Simulation summary

Ba2Nb5O9 [P4/mmm], Na_Nb defect (5-fold site), 1 in 10 by rev-vdW-DF2 -> mean density of states in a window of roughly ±0.4 eV centred on EF 0.162 states/eV per atom
HfTiPd4Al2(11-20) surface [P-6m2], 8.4 Å film by DFT-HSE06 -> workfunction 4.45 eV
TaCu3Zn2 [P4/mmm], neutral Zn_Cu defect (13-fold site), 24-atom cell, from the pure elements by DFT-r2SCAN (remark: doubtful) -> defect formation energy -0.02 eV
SrCu2SiS4 [I-42m], Sb_Si defect, 1 in 4 by MS1 (remark: doubtful: it includes the strain energy of another functional's geometry) -> substitution energy 3.14 eV
Cs2SnHg2Te4 [C2/m] by DFT-r2SCAN -> formation energy per atom -0.64 eV atom⁻¹
Sr3As2 (strontium arsenide) [Immm] by PET-OMAD-S (machine-learned potential) (remark: without LO-TO splitting) -> highest-frequency Γ mode without LO–TO splitting 154 1/cm
PuPd5Al2 [C2/m] by DFT-PBEsol -> unit cell dimension a 5.814 Å, unit-cell edge length b 5.815 Å, lattice parameter c 7.961 Å
MgScAu2, thin film exposing the (110) face, about 9 Å thick, with Cu for the outermost Au by DFT-PBEsol -> mean density of states in a window of roughly ±0.2 eV centred on EF 0.609 states/eV per atom
InGa3Se4 [Cm], 2D form, 1 layer by r2SCAN+D3(BJ) -> formation energy per atom -0.61 eV atom⁻¹
Ra2GeO4(1 0 0) surface [I4/mmm], 10.1 Å film by DFT-HSE06 -> surface energy per unit area 0.85 J/m^2
LaAgZn2 [Pnma] by SOGGA (remark: doubtful: it includes the strain energy of another functional's geometry) -> formation energy per atom -0.28 eV atom⁻¹
AlIn2B3P3Sb3 [P31m] by PET-OMAD-S (machine-learned potential) -> vL (polycrystal) 5.271 km s⁻¹, S-wave velocity of the polycrystalline material 3.020 km s⁻¹, elastic Debye temperature θD 364.3 K
Rb2SnBr2Cl4 [I4/mmm] by rev-vdW-DF2 -> volume per atom 30.6 Å3/atom
LaIrGeN [P4/nmm] by vdW-DF3-opt2 (remark: doubtful: it includes the strain energy of another functional's geometry) -> formation energy per atom -0.96 eV atom⁻¹
RbKS [Pnma], As_S defect, 1 in 8 by DFT-HSE06 -> unit cell dimension a 8.321 Å, unit-cell edge length b 5.073 Å, lattice parameter c 9.594 Å, average distance from the dopant site to its 9 nearest neighbors 3.499 Å, relative change in volume per atom 2.692 %
Ti6Ni7 [R-3m] by PET-OMat-S (machine-learned potential) -> formation energy per atom -0.39 eV atom⁻¹